Computed values

Within HSE06, LaPd7As2 (I4/mmm) is found to have a density of states within about 0.2 eV of the Fermi level of 0.351 states/eV per atom.